{"formula": "Sr2GeTe4", "sg": "Ama2", "case": "neutral Te vacancy (site 2 of 3), 28-atom cell, from the pure elements", "xc": "PET-OMat-S (machine-learned potential)", "formation energy [eV]": 1.3}
{"formula": "MgZrTiO5", "sg": "Cm", "case": "neutral Zr-site vacancy (site 2 of 2), 48-atom cell, from the pure elements", "xc": "GGA-PBEsol", "formation energy [eV]": 16.3}
{"formula": "Ag2Al", "sg": "Cm", "case": "neutral Ag-site vacancy (site 3 of 4), 36-atom cell, Al-rich", "xc": "HSE", "remark": "doubtful: it includes the strain energy of another functional's geometry", "formation energy [eV]": 0.7}
{"formula": "Sn2PtS4Se2", "case": "neutral Sn-site vacancy (next to 3 S and 3 Se) in a sheet, 27-atom cell, from the pure elements", "xc": "SCAN+rVV10", "remark": "doubtful: it includes the strain energy of another functional's geometry", "formation energy [eV]": 3.2}
{"formula": "NbPt3Ni8", "sg": "P3m1", "case": "neutral Ni-site vacancy (site 1 of 4), 36-atom cell, from the pure elements", "xc": "r²SCAN", "formation energy [eV]": 1.1}
{"formula": "YSc2Zn", "sg": "P4mm", "case": "neutral interstitial H, 32-atom cell, from the pure elements", "xc": "GGA-PBEsol", "formation energy [eV]": -1.2}
{"formula": "La3MoO6", "sg": "R-3", "case": "neutral La-site vacancy, 40-atom cell, from the pure elements", "xc": "HSE", "remark": "not the ground state", "formation energy [eV]": 5.0}
{"formula": "KIBr2", "sg": "R-3m", "case": "neutral I-on-Br antisite, 28-atom cell, from the pure elements", "xc": "HSE", "remark": "doubtful: it includes the strain energy of another functional's geometry", "formation energy [eV]": 0.4}
{"formula": "Rb2CaCl2I2", "sg": "I4/mmm", "case": "neutral Cl-site vacancy, 35-atom cell, from the pure elements", "xc": "HSE", "remark": "doubtful: it includes the strain energy of another functional's geometry", "formation energy [eV]": 4.5}
{"formula": "Fe2Ir9Rh", "sg": "P4/mmm", "case": "neutral antisite Ir on the Fe sublattice, 48-atom cell, from the pure elements", "xc": "r2SCAN+rVV10", "remark": "doubtful: it includes the strain energy of another functional's geometry", "formation energy [eV]": 0.1}
{"formula": "LaMnGe", "sg": "P4/nmm", "case": "neutral Ge-site vacancy, 24-atom cell, from the pure elements", "xc": "GGA-PBEsol", "formation energy [eV]": 3.4}
{"formula": "SrGaSi", "sg": "I41md", "case": "neutral Sr-site vacancy, 30-atom cell, from the pure elements", "xc": "AM05", "remark": "doubtful: it includes the strain energy of another functional's geometry", "formation energy [eV]": 3.3}
{"formula": "Sr2RuCoSi2", "sg": "P-4m2", "case": "neutral Si vacancy, 24-atom cell, from the pure elements", "xc": "SevenNet-l3i5 (machine-learned potential)", "formation energy [eV]": 3.2}
{"formula": "MgCuPI", "sg": "Pmm2", "case": "neutral antisite Cu on the P sublattice, 32-atom cell, from the pure elements", "xc": "LAK", "remark": "doubtful: it includes the strain energy of another functional's geometry", "formation energy [eV]": 1.3}
{"formula": "Sc5Ni2Bi", "sg": "I4/mcm", "case": "neutral Sc interstitial, 32-atom cell, from the pure elements", "xc": "HSE", "remark": "doubtful: it includes the strain energy of another functional's geometry", "formation energy [eV]": 2.4}
{"formula": "orthorhombic strontium digermanide", "case": "neutral interstitial Ar, 24-atom cell, Ge-rich", "xc": "PET-OMat-S (machine-learned potential)", "remark": "doubtful", "formation energy [eV]": 2.3}
{"formula": "Ca2Zn4Ga3Si", "sg": "P-4m2", "case": "neutral Zn-site vacancy (site 3 of 3), 30-atom cell, from the pure elements", "xc": "BEEF-vdW", "remark": "doubtful: it includes the strain energy of another functional's geometry", "formation energy [eV]": 0.1}
{"formula": "LiCaGaF6", "sg": "P312", "case": "neutral F-site vacancy, 27-atom cell, from the pure elements", "xc": "r²SCAN", "formation energy [eV]": 6.1}
{"formula": "NbGeAs", "sg": "P4/nmm", "case": "neutral antisite Nb on the Ge sublattice, 24-atom cell, from the pure elements", "xc": "GAM", "remark": "doubtful: it includes the strain energy of another functional's geometry", "formation energy [eV]": 2.6}
{"formula": "Y12In3Al", "sg": "P4/mmm", "case": "neutral antisite In on the Y sublattice (site 5 of 5), 32-atom cell, from the pure elements", "xc": "r²SCAN", "formation energy [eV]": -0.9}
{"formula": "Sr3Sb2S4Te2", "sg": "R-3m", "case": "neutral Te interstitial, 33-atom cell, from the pure elements", "xc": "r2SCAN+D3(BJ)", "formation energy [eV]": 2.0}
{"formula": "In4AsSb3", "sg": "I-42m", "case": "neutral antisite In on the As sublattice, 32-atom cell, from the pure elements", "xc": "HSE", "remark": "doubtful: it includes the strain energy of another functional's geometry", "formation energy [eV]": 2.0}
{"formula": "SrAg3Ga2", "sg": "P6/mmm", "case": "neutral Sr vacancy, 36-atom cell, from the pure elements", "xc": "GGA-PBEsol", "formation energy [eV]": 2.3}
{"formula": "In5Al", "sg": "Cmmm", "case": "neutral In-site vacancy (site 2 of 3), 36-atom cell, In-rich", "xc": "GGA-PBEsol", "remark": "doubtful", "formation energy [eV]": 0.4}